Simulation summary

When Ga2PN [P-4m2] is calculated with LDA, the alloy formation enthalpy from the F-43m parent compounds GaP and GaN is 233.5 meV/atom.